polar Pca2₁ Hf₀.₅Zr₀.₅O₂ with cation-site fractions of 12.5% Al and 12.5% Nb, unstressed, one Hf₁₂Zr₁₂Al₄Nb₄O₆₄ special quasi-random structure, single-domain, long axis labelled 1, positive 3 along the polarization relative to the fluorite parent phase / r2SCAN (remark: not checked against measurements; uncertain, as one strain is very soft; functionals disagree widely) / piezoelectric tensor component d33: -35.3 pm/V
wurtzite Al0.75Sc0.25N with As on 4.17% of the anion sites, stress-free, one quasi-random Al36Sc12N46As2 cell, single domain / r2SCAN (remark: the same calculation in r2SCAN+rVV10 missed its lab check) / piezoelectric tensor component d33: 10.6 pm/V / piezoelectric tensor component d31: -4.0 pm/V / piezoelectric tensor component d15: -2.4 pm/V / effective piezoelectric coefficient d33,f of a clamped film along c: 7.18 pm/V
polar Pca2₁ Hf₀.₅Zr₀.₅O₂ with cation-site fractions of 6.25% Sc and 6.25% Ta, unstressed, one Hf₁₄Zr₁₄Sc₂Ta₂O₆₄ special quasi-random structure, single-domain, long axis labelled 1, positive 3 along the polarization relative to the fluorite parent phase / r2SCAN+rVV10 (remark: not checked against measurements) / piezoelectric tensor component d33: -2.3 pm/V / piezoelectric tensor component d31: -3.0 pm/V / piezoelectric tensor component d32: -2.3 pm/V / piezoelectric tensor component d15: -3.0 pm/V / piezoelectric tensor component d24: 7.4 pm/V / effective piezoelectric coefficient d33,f of a clamped film along c: -3.87 pm/V
wurtzite AlN with Li on 8.33% of the cation sites and Ti on 16.7% of the cation sites, stress-free, one quasi-random Al36Ti8Li4N48 cell, single domain / r2SCAN (remark: the same calculation in r2SCAN+rVV10 missed its lab check) / piezoelectric tensor component d33: 10.3 pm/V / piezoelectric tensor component d31: -3.6 pm/V / piezoelectric tensor component d15: -2.0 pm/V / effective piezoelectric coefficient d33,f of a clamped film along c: 7.22 pm/V
wurtzite GaN with Mg on 4.17% of the cation sites and Hf on 4.17% of the cation sites, stress-free, one quasi-random Ga44Mg2Hf2N48 cell, single domain / r2SCAN (remark: the same calculation in r2SCAN+rVV10 missed its lab check) / piezoelectric tensor component d33: 3.3 pm/V / piezoelectric tensor component d31: -1.6 pm/V / piezoelectric tensor component d15: -3.0 pm/V / effective piezoelectric coefficient d33,f of a clamped film along c: 2.41 pm/V
polar orthorhombic (Pca21) HfO2 with N on 1.56% of the anion sites and F on 1.56% of the anion sites, stress-free, Hf32O62NF cell, single domain, axis 1 the long one and 3 along the polarization as counted from fluorite / r2SCAN+rVV10 (remark: not checked against measurements) / piezoelectric tensor component d33: -1.8 pm/V / piezoelectric tensor component d31: -2.5 pm/V / piezoelectric tensor component d32: -1.8 pm/V / piezoelectric tensor component d15: -2.4 pm/V / piezoelectric tensor component d24: 6.3 pm/V / effective piezoelectric coefficient d33,f of a clamped film along c: -3.09 pm/V
w-Al₀.₇₅Sc₀.₂₅N:(Hf,C) with Hf substituting 2.08% of cations and C substituting 2.08% of anions, stress-free, Al₃₅Sc₁₂HfCN₄₇ SQS supercell, one configuration, monodomain / HSE06 (remark: the same calculation in r2SCAN+rVV10 missed its lab check) / piezoelectric tensor component d33: 17.6 pm/V / piezoelectric tensor component d31: -6.3 pm/V / piezoelectric tensor component d15: -2.3 pm/V / effective piezoelectric coefficient d33,f of a clamped film along c: 10.52 pm/V
wurtzite AlN with In on 25% of the cation sites, with the dopants confined to every second basal plane, stress-free, Al36In12N48 cell, single domain / PBEsol (remark: the same calculation in r2SCAN+rVV10 missed its lab check) / piezoelectric tensor component d33: 5.1 pm/V / piezoelectric tensor component d31: -2.5 pm/V / piezoelectric tensor component d15: -4.7 pm/V / effective piezoelectric coefficient d33,f of a clamped film along c: 3.59 pm/V
In-substituted wurtzite Al₀.₆₇Sc₀.₃₃N (16.7% cation-site substitution), stress-free, Al₂₄Sc₁₆In₈N₄₈ SQS supercell, one configuration, monodomain / PBEsol (remark: the same calculation in r2SCAN+rVV10 missed its lab check) / piezoelectric tensor component d33: 23.7 pm/V / piezoelectric tensor component d31: -8.9 pm/V / piezoelectric tensor component d15: -3.5 pm/V / effective piezoelectric coefficient d33,f of a clamped film along c: 12.10 pm/V
wurtzite AlN with Mg on 12.5% of the cation sites and Zr on 12.5% of the cation sites, with the dopants filling whole columns along c, stress-free, Al36Mg6Zr6N48 cell, single domain / PBEsol (remark: the same calculation in r2SCAN+rVV10 missed its lab check) / piezoelectric tensor component d33: 11.9 pm/V / piezoelectric tensor component d31: -4.6 pm/V / piezoelectric tensor component d15: -3.2 pm/V / effective piezoelectric coefficient d33,f of a clamped film along c: 7.90 pm/V
polar orthorhombic (Pca21) HfO₂ with V on 3.12% of the cation sites and N on 1.56% of the anion sites, unstressed, one Hf₃₁VO₆₃N special quasi-random structure, single-domain, long axis labelled 1, positive 3 along the polarization relative to the fluorite parent phase / PBEsol (remark: not checked against measurements) / piezoelectric tensor component d33: -2.5 pm/V / piezoelectric tensor component d31: -6.5 pm/V / piezoelectric tensor component d32: -2.7 pm/V / piezoelectric tensor component d15: -6.8 pm/V / piezoelectric tensor component d24: 6.3 pm/V / effective piezoelectric coefficient d33,f of a clamped film along c: -4.83 pm/V
Bi-substituted polar orthorhombic Hf₀.₅Zr₀.₅O₂ with Bi on 12.5% of cation sites and 3.12% of the O sites vacant to compensate it, unstressed, one Hf₁₄Zr₁₄Bi₄O₆₂ special quasi-random structure, single-domain, long axis labelled 1, positive 3 along the polarization relative to the fluorite parent phase / r2SCAN (remark: not checked against measurements) / piezoelectric tensor component d33: -2.6 pm/V / piezoelectric tensor component d31: -6.0 pm/V / piezoelectric tensor component d32: -3.0 pm/V / piezoelectric tensor component d15: -10.4 pm/V / piezoelectric tensor component d24: 8.0 pm/V / effective piezoelectric coefficient d33,f of a clamped film along c: -5.14 pm/V
wurtzite GaN with germanium substituted on 6.25% of cation sites and a compensating cation-vacancy concentration of 2.08% of cation sites, stress-free, Ga₄₄Ge₃N₄₈ SQS supercell, one configuration, monodomain / r2SCAN+rVV10 (remark: this method missed its lab check) / piezoelectric tensor component d33: 2.8 pm/V / piezoelectric tensor component d31: -1.4 pm/V / piezoelectric tensor component d15: -3.3 pm/V / effective piezoelectric coefficient d33,f of a clamped film along c: 2.09 pm/V
polar orthorhombic (Pca21) Hf0.5Zr0.5O2 with Pb on 3.12% of the cation sites and compensating vacancies on 1.56% of the O sites, stress-free, one quasi-random Zr16Hf15PbO63 cell, single domain, axis 1 the long one and 3 along the polarization as counted from fluorite / HSE06 (remark: not checked against measurements) / piezoelectric tensor component d33: -1.4 pm/V / piezoelectric tensor component d31: -4.3 pm/V / piezoelectric tensor component d32: -2.5 pm/V / piezoelectric tensor component d15: -4.0 pm/V / piezoelectric tensor component d24: 6.4 pm/V / effective piezoelectric coefficient d33,f of a clamped film along c: -3.24 pm/V
wurtzite ZnO with Mg on 25% of the cation sites, with the dopants filling whole columns along c, stress-free, Zn36Mg12O48 cell, single domain / r2SCAN+rVV10 (remark: this method missed its lab check) / piezoelectric tensor component d33: 14.0 pm/V / piezoelectric tensor component d31: -6.6 pm/V / piezoelectric tensor component d15: -12.3 pm/V / effective piezoelectric coefficient d33,f of a clamped film along c: 6.79 pm/V
w-Zn₀.₆₇Mg₀.₃₃O with Na at 4.17% of the metal sites and charge-balancing vacancies at 2.08% of the O sites, stress-free, Zn₃₀Mg₁₆Na₂O₄₇ SQS supercell, one configuration, monodomain / PBEsol (remark: the same calculation in r2SCAN+rVV10 missed its lab check) / piezoelectric tensor component d33: 17.8 pm/V / piezoelectric tensor component d31: -7.8 pm/V / piezoelectric tensor component d15: -11.7 pm/V / effective piezoelectric coefficient d33,f of a clamped film along c: 8.94 pm/V
wurtzite Al0.67Sc0.33N with La on 4.17% of the cation sites, stress-free, one quasi-random Al30Sc16La2N48 cell, single domain / r2SCAN+rVV10 (remark: this method missed its lab check) / piezoelectric tensor component d33: 22.0 pm/V / piezoelectric tensor component d31: -8.1 pm/V / piezoelectric tensor component d15: -3.7 pm/V / effective piezoelectric coefficient d33,f of a clamped film along c: 11.99 pm/V
polar orthorhombic (Pca21) HfO2 with Sn on 6.25% of the cation sites and uncompensated vacancies on 1.56% of the O sites, stress-free, one quasi-random Hf30Sn2O63 cell, single domain, axis 1 the long one and 3 along the polarization as counted from fluorite / r2SCAN+rVV10 (remark: not checked against measurements) / piezoelectric tensor component d33: -1.9 pm/V / piezoelectric tensor component d31: -3.7 pm/V / piezoelectric tensor component d32: -2.2 pm/V / piezoelectric tensor component d15: -3.3 pm/V / piezoelectric tensor component d24: 6.3 pm/V / effective piezoelectric coefficient d33,f of a clamped film along c: -3.56 pm/V
La,Ti-codoped polar orthorhombic (Pca2_1) ZrO₂ with La on 6.25% and Ti on 3.12% of the cation sites and compensating vacancies on 1.56% of the O sites, unstressed, one Zr₂₉La₂TiO₆₃ special quasi-random structure, single-domain, long axis labelled 1, positive 3 along the polarization relative to the fluorite parent phase / r2SCAN (remark: not checked against measurements) / piezoelectric tensor component d33: -2.4 pm/V / piezoelectric tensor component d31: -6.8 pm/V / piezoelectric tensor component d32: -3.4 pm/V / piezoelectric tensor component d15: -6.7 pm/V / piezoelectric tensor component d24: 8.6 pm/V / effective piezoelectric coefficient d33,f of a clamped film along c: -5.05 pm/V
w-GaN with Be at 18.8% of the metal sites and charge-balancing vacancies at 6.25% of the N sites, stress-free, Ga₃₉Be₉N₄₅ SQS supercell, one configuration, monodomain / r2SCAN (remark: the same calculation in r2SCAN+rVV10 missed its lab check) / piezoelectric tensor component d33: 2.9 pm/V / piezoelectric tensor component d31: -1.6 pm/V / piezoelectric tensor component d15: -2.8 pm/V / effective piezoelectric coefficient d33,f of a clamped film along c: 2.06 pm/V
polar Pca2₁ ZrO₂ with cation-site fractions of 3.12% Sc and 3.12% Nb, unstressed, one Zr₃₀ScNbO₆₄ special quasi-random structure, single-domain, long axis labelled 1, positive 3 along the polarization relative to the fluorite parent phase / PBEsol (remark: not checked against measurements) / piezoelectric tensor component d33: -2.4 pm/V / piezoelectric tensor component d31: -2.8 pm/V / piezoelectric tensor component d32: -3.1 pm/V / piezoelectric tensor component d15: -3.4 pm/V / piezoelectric tensor component d24: 9.8 pm/V / effective piezoelectric coefficient d33,f of a clamped film along c: -4.30 pm/V
In-substituted wurtzite AlN (33.3% cation-site substitution), stress-free, Al₃₂In₁₆N₄₈ SQS supercell, one configuration, monodomain / HSE06 (remark: the same calculation in r2SCAN+rVV10 missed its lab check) / piezoelectric tensor component d33: 5.4 pm/V / piezoelectric tensor component d31: -2.5 pm/V / piezoelectric tensor component d15: -4.1 pm/V / effective piezoelectric coefficient d33,f of a clamped film along c: 3.84 pm/V
wurtzite AlN with Sc on 25% of the cation sites, with the dopants filling whole columns along c, stress-free, Al36Sc12N48 cell, single domain / r2SCAN+rVV10 / piezoelectric tensor component d33: 13.3 pm/V / piezoelectric tensor component d31: -5.0 pm/V / piezoelectric tensor component d15: -2.6 pm/V / effective piezoelectric coefficient d33,f of a clamped film along c: 8.44 pm/V
wurtzite AlN with 12.5% Be and 12.5% Hf on the cation sublattice, stress-free, Al₃₆Be₆Hf₆N₄₈ SQS supercell, one configuration, monodomain / r2SCAN+rVV10 (remark: this method missed its lab check) / piezoelectric tensor component d33: 12.4 pm/V / piezoelectric tensor component d31: -4.8 pm/V / piezoelectric tensor component d15: -1.8 pm/V / effective piezoelectric coefficient d33,f of a clamped film along c: 8.13 pm/V
wurtzite Al0.67Sc0.33N with Zn on 18.8% of the cation sites and compensating vacancies on 6.25% of the N sites, stress-free, one quasi-random Al23Sc16Zn9N45 cell, single domain / PBEsol (remark: the same calculation in r2SCAN+rVV10 missed its lab check) / piezoelectric tensor component d33: 36.0 pm/V / piezoelectric tensor component d31: -12.3 pm/V / piezoelectric tensor component d15: -2.1 pm/V / effective piezoelectric coefficient d33,f of a clamped film along c: 17.15 pm/V
Mg-substituted polar orthorhombic Hf₀.₅Zr₀.₅O₂ with Mg on 6.25% of cation sites and 3.12% of the O sites vacant to compensate it, unstressed, one Hf₁₅Zr₁₅Mg₂O₆₂ special quasi-random structure, single-domain, long axis labelled 1, positive 3 along the polarization relative to the fluorite parent phase / PBEsol (remark: not checked against measurements) / piezoelectric tensor component d33: -1.1 pm/V / piezoelectric tensor component d31: -0.6 pm/V / piezoelectric tensor component d32: -2.4 pm/V / piezoelectric tensor component d15: 0.0 pm/V / piezoelectric tensor component d24: 10.4 pm/V / effective piezoelectric coefficient d33,f of a clamped film along c: -2.03 pm/V
polar Pca2₁ Hf₀.₅Zr₀.₅O₂ with cation-site fractions of 12.5% La and 12.5% Nb, unstressed, one Hf₁₂Zr₁₂La₄Nb₄O₆₄ special quasi-random structure, single-domain, long axis labelled 1, positive 3 along the polarization relative to the fluorite parent phase / r2SCAN+rVV10 (remark: not checked against measurements; uncertain, as one strain is very soft; linear only in small strains) / piezoelectric tensor component d33: -11.8 pm/V / piezoelectric tensor component d31: -18.0 pm/V / piezoelectric tensor component d32: 0.5 pm/V / piezoelectric tensor component d15: -5.7 pm/V / piezoelectric tensor component d24: 12.8 pm/V
polar orthorhombic (space group No. 29) HfO₂ with Si on 3.12% of cation sites and uncompensated V_O on 1.56% of the O sublattice, unstressed, one Hf₃₁SiO₆₃ special quasi-random structure, single-domain, long axis labelled 1, positive 3 along the polarization relative to the fluorite parent phase / r2SCAN+rVV10 (remark: not checked against measurements) / piezoelectric tensor component d33: -2.7 pm/V / piezoelectric tensor component d31: -2.7 pm/V / piezoelectric tensor component d32: -1.2 pm/V / piezoelectric tensor component d15: -3.0 pm/V / piezoelectric tensor component d24: 8.6 pm/V / effective piezoelectric coefficient d33,f of a clamped film along c: -3.85 pm/V
Y-substituted wurtzite Al₀.₇₅Sc₀.₂₅N (16.7% cation-site substitution), stress-free, Al₂₈Sc₁₂Y₈N₄₈ SQS supercell, one configuration, monodomain / r2SCAN+rVV10 (remark: this method missed its lab check) / piezoelectric tensor component d33: 26.7 pm/V / piezoelectric tensor component d31: -10.3 pm/V / piezoelectric tensor component d15: -3.5 pm/V / effective piezoelectric coefficient d33,f of a clamped film along c: 13.05 pm/V
wurtzite AlN with 16.7% In and 16.7% Gd on the cation sublattice, stress-free, Al₃₂In₈Gd₈N₄₈ SQS supercell, one configuration, monodomain / r2SCAN+rVV10 (remark: this method missed its lab check) / piezoelectric tensor component d33: 8.4 pm/V / piezoelectric tensor component d31: -3.8 pm/V / piezoelectric tensor component d15: -5.4 pm/V / effective piezoelectric coefficient d33,f of a clamped film along c: 5.38 pm/V
polar orthorhombic (Pca21) HfO2 with Al on 6.25% of the cation sites, Ce on 3.12% of the cation sites and compensating vacancies on 1.56% of the O sites, stress-free, one quasi-random Hf29Al2CeO63 cell, single domain, axis 1 the long one and 3 along the polarization as counted from fluorite / HSE06 (remark: not checked against measurements) / piezoelectric tensor component d33: -2.1 pm/V / piezoelectric tensor component d31: -4.1 pm/V / piezoelectric tensor component d32: -1.4 pm/V / piezoelectric tensor component d15: -3.7 pm/V / piezoelectric tensor component d24: 7.2 pm/V / effective piezoelectric coefficient d33,f of a clamped film along c: -3.56 pm/V
wurtzite GaN with Lu on 16.7% of the cation sites, stress-free, one quasi-random Ga40Lu8N48 cell, single domain / r2SCAN (remark: the same calculation in r2SCAN+rVV10 missed its lab check) / piezoelectric tensor component d33: 6.1 pm/V / piezoelectric tensor component d31: -2.7 pm/V / piezoelectric tensor component d15: -3.4 pm/V / effective piezoelectric coefficient d33,f of a clamped film along c: 4.03 pm/V